* rhombohedral Mo4 V1 in R3̄m, (0001) surface plane, slab thickness = 13.4 Å: DFT (r2SCAN) E_surf 3.34 J m-2
* trigonal Ag1 Cl6 Cs1 Te1 in P312: DFT-PBEsol formation energy from the elements -0.96 eV atom⁻¹
* monoclinic S8 Se2 Ta1 W4 in Cm, 2D sheet, 1 monolayer: r2SCAN+D3(BJ)-ATM cleavage energy 0.34 J m-2
* monoclinic As1 N1 Sr2 Zn1 in P2₁/m, (100) surface plane, slab thickness = 13.0 Å: hybrid DFT (HSE06) theoretical band gap E_g 1.03 eV